Simulation summary

MnNbF₆ [Fm3̄m] by r²SCAN+U -> unsigned quadrupole coupling constant (QCC) of Nb 94.3 MHz, position of the highest-frequency peak in the niobium NQR spectrum 15.7 MHz, Vzz at the F nucleus 9.07 ×10²¹ V/m², electric field gradient asymmetry η at the fluorine nucleus 0.53
MgPtNbO₆ [P4₂nm] by r2SCAN -> unsigned quadrupole coupling constant (QCC) of Nb 27.7 MHz, position of the highest-frequency peak in the niobium NQR spectrum 4.56 MHz
SrPdIn₂Sn [I4mm] by r2SCAN -> unsigned quadrupole coupling constant (QCC) of Pd 56.5 MHz, position of the highest-frequency peak in the palladium NQR spectrum 16.9 MHz, Vzz at the In nucleus 8.85 ×10²¹ V/m², electric field gradient asymmetry η at the indium nucleus 0.05, unsigned quadrupole coupling constant (QCC) of In 165 MHz, position of the highest-frequency peak in the indium NQR spectrum 27.5 MHz
Ti₃AsTe₃ [P6₃/m] by r²SCAN+rVV10 -> unsigned quadrupole coupling constant (QCC) of As 7.70 MHz, position of the highest-frequency peak in the arsenic NQR spectrum 3.99 MHz, Vzz at the Te nucleus 7.41 ×10²¹ V/m², electric field gradient asymmetry η at the tellurium nucleus 0.74